Calculated properties

Q: What does HISS give for an O dangling bond with two Hf back bonds close to the interface of amorphous HfO$_{2}$ on monolayer WSe$_{2}$ (1.2 Å into the amorphous HfO2 from interface 2, total charge 0, reaction: O-H + H′2 → O-H′ + HH′) (remark: one path at one site in one model; an end point may not be fully relaxed; the path dips below its start; not checked against measurements)?
A: The reaction energy (final less initial state) is 0.00 eV.

Task: estimate the PBEsol on rescaled r2SCAN geometries result for an isolated [110] wire in vacuum, 0.92 nm in diameter, of Al1 Nb3 (space group Pm$\bar{3}$n) (28 atoms/cell, cell formula Al$_{7}$Nb$_{21}$) (remark: this method missed its lab check on elements' work functions).
Answer: work function 3.59 eV

Q: What does LAK on r2SCAN geometries give for an H atom (neighbours Ga at 1.53 Å (which has 3 O); nearest O at 2.36 and 2.53 Å) at an O vacancy with one H 3.9 Å away (charge -1; as H on metal; the missing O was bonded to 2 In and 1 Ga; the metals nearest to the vacant site are In at 1.6 Å, In at 2.0 Å, In at 2.9 Å, In at 3.5 Å and Ga at 3.5 Å) in low-density a-InGaZnO$_{4}$ model with ρ = 5.24 g·cm⁻³ (remark: such values missed their lab check, which had only other elements; a learned potential made the glass; metals trap two of the electrons, and in HSE06 such forms are almost never as stable as charge +1)?
A: The quadrupole coupling C_Q of ²H is 0.090 MHz and the field-gradient asymmetry η is 0.10.

Task: estimate the GGA-PBEsol result for the band of the symmetric Si-Cl stretch of Cl bonded to Si (one mode per cell) at the reacting site after the step SiHCl3(g) → SiHCl2* + Cl* (at two bonded surface atoms (bare Ge and bare Ge)) on otherwise H-terminated Si(110) (cell area 1.3 nm²) (remark: not checked against measurements; the product may have lower forms; rough, from few k-points).
Answer: infrared intensity (per cell, summed over both in-plane directions) 2.3 km/mol

Q: What does HSE give for Cd incorporated on the Si sublattice (Cd$_{Si}$) in beta-Si$_{3}$N$_{4}$ (charge 0, spin 1, about Cs symmetry, nucleus: N with 3 Si at 1.74 to 1.77 Å, 2.86 Å from the atom with the most spin, mean of 2 alike)?
A: The principal ¹⁴N hyperfine value (smallest in size) is 0.25 MHz, the principal ¹⁴N hyperfine value (middle in size) is 0.29 MHz, the principal ¹⁴N hyperfine value (largest in size) is 5.92 MHz and the core-polarization part of the isotropic ¹⁴N hyperfine coupling is -1.79 MHz.

Q: What does r2SCAN on HSE06 geometries give for the Si-vacancy pair (Si$_{B}$–V$_{N}$) in cubic BN (charge +1, spin 1/2, about Cs symmetry, nucleus: B with 4 N at 1.55 to 1.56 Å, 2.47 Å from the atom with the most spin, mean of 2 alike) (remark: in a test radical the isotropic part was over 25% off the all-electron value)?
A: The isotropic ¹¹B hyperfine coupling a is 12.9 MHz and the axial ¹¹B hyperfine coupling b (A∥ = a + 2b) is 1.86 MHz.

Q: What does DD-PBE0 on HSE06 geometries give for Re incorporated on the Ti sublattice (Re$_{Ti}$) in antiferrodistortive SrTiO$_{3}$ (charge 0, spin 3/2, about C4h symmetry, nucleus: Ti with 6 O at 1.93 to 1.96 Å, 3.92 Å from the atom with the most spin, mean of 6 alike) (remark: not checked against measurements; some of the distortion may be the host's own)?
A: The quadrupole coupling eQVzz/h of ⁴⁷Ti is -4.34 MHz.

Q: What does LAK on r2SCAN geometries give for an O atom (bonded to 3 In; 2.76 Å from the defect) (the higher in coupling of 2 such) at an O vacancy holding one H (charge +1; as H on metal; the missing O was bonded to 2 In and 1 Ga; nearest metals Ga at 1.9 Å, In at 2.1 Å, In at 2.2 Å, In at 3.4 Å and In at 3.6 Å) in a-InGaO (In:Ga = 2:1) (remark: such values missed their lab check; a learned potential made the glass)?
A: The quadrupole coupling C_Q of ¹⁷O is 3.28 MHz.

Q: What does HSE give for an Ag interstitial (Ag$_{i}$) in ordered Mg$_{0.75}$Cd$_{0.25}$Te (space group P$\bar{4}$3m) (atomically ordered alloy) (remark: the guest may have taken a host atom's site)?
A: The distance from the Ag atom to its nearest neighbour, Te (charge -1) is 2.70 Å.

Task: estimate the RPBE result for a single W adatom on Ta(110) with Sb in a quarter of its top layer (remark: not checked against measurements; a lower route may have been missed; the adatom is metastable, as it's lower once it enters or rearranges the surface; it may sink or react before it hops; the adatom is partly embedded, or the surface buckles under it; the added element's arrangement is assumed).
Answer: hopping diffusion barrier in the easiest direction 1.289 eV

Q: What does r²SCAN give for an O dangling bond (backed by one Ge) near the interface of GeO2 on Ge(110) (1.6 Å into the amorphous GeO2 from interface 1) (remark: one site in one model; one charge is only metastable; the defect moves or rebonds away from this site; a nearby site is lower; a lower state of another sort isn't counted; its rebonding leaves an atom further out short of a bond; the same calculation in HSE06 missed its lab check)?
A: The transition level above valence band of Ge (+1/0) is -0.96 eV and the transition level above valence band of Ge (0/-1) is 0.29 eV.

Q: What does rev-vdW-DF2 give for a heterobilayer of PtSSe over HfS$_{2}$, stacked AbC AcB, with atomic planes S, Pt, Se from the bottom up in the upper layer (anion positions in capital letters, lowest plane first, strained to remove the lattice mismatch) (remark: not checked against measurements)?
A: The electrostatic potential step (vacuum above minus below) is 628.0 mV, the interlayer shear mode of rigid layers is 15.3 cm-1 and the interlayer breathing mode of rigid layers is 30.8 cm-1.